{"formula": "monoclinic La2RuAg", "sg": "P2/m, no. 10", "xc": "DFT-r2SCAN", "permittivity at 633 nm (ε1)": -2.7, "permittivity at 633 nm (ε2)": 27}
{"formula": "orthorhombic Zr6TaIn5", "sg": "Cmmm, no. 65", "xc": "DFT-r2SCAN", "permittivity at 633 nm (ε1)": 3.5, "permittivity at 633 nm (ε2)": 21}
{"formula": "orthorhombic BaGa2AlGe", "sg": "Imm2, no. 44", "xc": "DFT-r2SCAN", "permittivity at 633 nm (ε1)": 2.7, "permittivity at 633 nm (ε2)": 29}
{"formula": "monoclinic La4Ni2N", "sg": "C2/m, no. 12", "xc": "DFT-r2SCAN", "permittivity at 633 nm (ε1)": 0.27, "permittivity at 633 nm (ε2)": 17}
{"formula": "orthorhombic Sb5Se", "sg": "Imm2, no. 44", "xc": "r²SCAN+rVV10", "permittivity at 633 nm (ε1)": -29, "permittivity at 633 nm (ε2)": 26}
{"formula": "tetragonal MgPd6Bi", "sg": "P4/mmm, no. 123", "xc": "DFT-r2SCAN", "permittivity at 633 nm (ε1)": -5.9, "permittivity at 633 nm (ε2)": 28}
{"formula": "hexagonal NbRhGa", "sg": "P-6m2, no. 187", "xc": "DFT-r2SCAN", "permittivity at 633 nm (ε1)": 12, "permittivity at 633 nm (ε2)": 32}
{"formula": "CaIr4Si3", "sg": "P4/mmm", "xc": "DFT-r2SCAN", "permittivity at 633 nm (ε1)": 1.7, "permittivity at 633 nm (ε2)": 14}
{"formula": "trigonal Ba3ScTe2O9", "sg": "P-3m1, no. 164", "xc": "DFT-r2SCAN", "permittivity at 633 nm (ε1)": 4.8, "permittivity at 633 nm (ε2)": 1.3}
{"formula": "Y3Sc4Rh4", "sg": "Immm", "xc": "DFT-r2SCAN", "permittivity at 633 nm (ε1)": 1.2, "permittivity at 633 nm (ε2)": 15}
{"formula": "orthorhombic Sc2PtGa3", "sg": "Fmmm, no. 69", "xc": "DFT-r2SCAN", "permittivity at 633 nm (ε1)": 2.9, "permittivity at 633 nm (ε2)": 22}
{"formula": "trigonal Mg6Ag10In", "sg": "P-31m, no. 162", "xc": "DFT-r2SCAN", "permittivity at 633 nm (ε1)": -14, "permittivity at 633 nm (ε2)": 12}
{"formula": "tetragonal Sc2ZrCuO", "sg": "P4/mmm, no. 123", "xc": "DFT-r2SCAN", "permittivity at 633 nm (ε1)": 0.75, "permittivity at 633 nm (ε2)": 19}
{"formula": "orthorhombic MgAg4", "sg": "Immm, no. 71", "xc": "DFT-r2SCAN", "permittivity at 633 nm (ε1)": -17, "permittivity at 633 nm (ε2)": 3.7}
{"formula": "orthorhombic Mg5In", "sg": "Cmmm, no. 65", "xc": "DFT-r2SCAN", "permittivity at 633 nm (ε1)": -31, "permittivity at 633 nm (ε2)": 13}
{"formula": "orthorhombic SrNi2Sn", "sg": "Pmma, no. 51", "xc": "DFT-r2SCAN", "permittivity at 633 nm (ε1)": -4.9, "permittivity at 633 nm (ε2)": 14}
{"formula": "trigonal K3AgAu2Cl9", "sg": "P-3m1, no. 164", "xc": "r²SCAN+rVV10", "permittivity at 633 nm (ε1)": -1.2, "permittivity at 633 nm (ε2)": 0.95}
{"formula": "tetragonal Rh2Ga", "sg": "I4/mmm, no. 139", "xc": "DFT-r2SCAN", "permittivity at 633 nm (ε1)": -3.0, "permittivity at 633 nm (ε2)": 26}
{"formula": "tetragonal La2Cu4ZnGe3", "sg": "P-4m2, no. 115", "xc": "DFT-r2SCAN", "permittivity at 633 nm (ε1)": -0.65, "permittivity at 633 nm (ε2)": 14}
{"formula": "hexagonal TaFeB4", "sg": "P6/mmm, no. 191", "xc": "DFT-r2SCAN", "permittivity at 633 nm (ε1)": 6.1, "permittivity at 633 nm (ε2)": 23}
{"formula": "tetragonal TbMgSn", "sg": "I4/mmm, no. 139", "xc": "DFT-r2SCAN", "permittivity at 633 nm (ε1)": 6.3, "permittivity at 633 nm (ε2)": 15}
{"formula": "tetragonal TiTaCo2", "sg": "P4/mmm, no. 123", "xc": "DFT-r2SCAN", "permittivity at 633 nm (ε1)": 10, "permittivity at 633 nm (ε2)": 19}
{"formula": "rhombohedral Ti2Cr3Fe", "sg": "R-3m, no. 166", "xc": "DFT-r2SCAN", "permittivity at 633 nm (ε1)": 0.79, "permittivity at 633 nm (ε2)": 37}
{"formula": "monoclinic Hf2Pd2Ga3", "sg": "C2/m, no. 12", "xc": "DFT-r2SCAN", "permittivity at 633 nm (ε1)": 2.6, "permittivity at 633 nm (ε2)": 27}